CsNa₂As (space group #59) was studied in r2SCAN+rVV10 shifted to the HSE06 gap, where its refractive index at long wavelengths equals 2.60, its electronic permittivity equals 6.74, its refractive index at 589 nm equals 3.03, its birefringence at long wavelengths equals 0.187, its birefringence at 589 nm equals 0.466 and its onset of direct absorption at 1 per μm equals 1.03 eV. Within r²SCAN, Ca₂Cu₂ThS₅ (space group #12) is found to have a band centre from the valence band top (filled shells, S 3p) of -3.09 eV. Zr₂CuGa₂ (space group #12) was studied in r²SCAN, where its volume equals 18 Å³ per atom. BaIrIn₃ (space group #107) was studied in r²SCAN, where its resistivity times mean free path along worst axis equals 21.3 ×10⁻¹⁶ Ω m². Within HSE, Na₆Mg(SO₄)₄ (space group #14) is found to have a computed least direct gap of 7.45 eV and a computed band gap with spin-orbit coupling of 7.42 eV. FrCoF₆ (space group #2) was studied in r2SCAN+U shifted to the HSE06 gap, where its refractive index at 589 nm (at 39° from a) equals 1.88, its refractive index at 589 nm (at 43° from c) equals 1.88 and its refractive index at 589 nm (at 24° from b) equals 1.91. Within r²SCAN, NbVC₂ (space group #166) is found to have a mean Bader basin volume (Nb) of 10.4 Å³, a mean Bader basin volume (V) of 7.8 Å³ and a mean Bader basin volume (C) of 11.2 Å³. KBiSnS₃ (space group #11) was studied in r2SCAN+rVV10, where its electron effective mass equals 0.42 electron masses. Within r2SCAN+U, Rb₂Ni(H₂P₂O₇)₂·2H₂O (space group #2) is found to have an electrons per atom (filled shells, Rb 4p) of 6.0, a band centre from the valence band top (filled shells, Rb 4p) of -8.27 eV, an electrons per atom (filled shells, Ni 3d) of 8.2, a band centre from the valence band top (filled shells, Ni 3d) of -1.61 eV, an electrons per atom (filled shells, H 1s) of 0.4 and a band centre from the valence band top (filled shells, H 1s) of -7.20 eV. Ba₂FeNi₂N₂ (space group #64) was studied in r²SCAN, where its quadrupole coupling size (N) equals 0.897 MHz and its highest NQR line (N) equals 0.710 MHz. Within r2SCAN+U, FeV₄O₁₂ (space group #1) is found to have an elastic constant (C11) of 105 GPa, an elastic constant (C12) of 31.3 GPa, an elastic constant (C13) of 24.5 GPa, an elastic constant (C22) of 91.9 GPa, an elastic constant (C23) of 20.8 GPa and an elastic constant (C33) of 77.0 GPa. Within r²SCAN, Sc₃RuGaAl₂Ge₂ (space group #38) is found to have a field gradient Vzz (Ge) of -5.27 ×10²¹ V/m², a field gradient's asymmetry (Ge) of 0.65, a quadrupole coupling size (Ge) of 25.0 MHz and a highest NQR line (Ge) of 4.01 MHz. Within r²SCAN, AgGa₅Al₆ (space group #12) is found to have an elastic constant (C46) of 3.9 GPa. Sr₃LaAu₄ (space group #229) was studied in r²SCAN, where its mean interband ε2 from 800 to 2500 nm equals 10. Within r2SCAN+U, La₂Co₂O₇ (space group #82) is found to have a hole mass (in the ab plane) of 6.2 m_e and a hole mass (along c) of 5.5 m_e. Within r²SCAN, CaAgSb (space group #62) is found to have an energy above hull of 7 meV/atom, a cohesive energy of 3.30 eV/atom, a density of 5.98 g/cm³ and a formation energy with spin-orbit coupling of -0.800 eV/atom.